First-principles data

Task: estimate the PET-OMAD-S (machine-learned potential) result for Mg₂Pb₂SnSe₅ in I4/mmm.
Answer: elastic stiffness c44 6.15 GPa and Hill-averaged Poisson ratio 0.330

Q: What does PET-OMat-S (machine-learned potential) give for Ni₂AgSn in F4̄3m?
A: The cell volume per atom is 15.0 Å3/atom.